Mg2Ca2As3 [C2/m, No. 12] was studied in r²SCAN, where its shear modulus equals 35 GPa and its E equals 85 GPa. Within GGA-PBEsol, antiperovskite TlCa3N is found to have a shear modulus of 37 GPa and an E of 90 GPa. Within GGA-PBEsol, Ti3C2N [Immm, No. 71] is found to have a shear modulus of 212 GPa and an E of 508 GPa. La4Sb3S [R-3m, No. 166] was studied in r²SCAN, where its shear modulus equals 35 GPa and its E equals 87 GPa.